Calculated properties

* TiAlN2 (I41/amd), W_{Ti} center, ordered alloy: optB86b-vdW on r²SCAN geometries (remark: not checked against measurements) solution energy of W relative to bulk W and bulk Ti 3.22 eV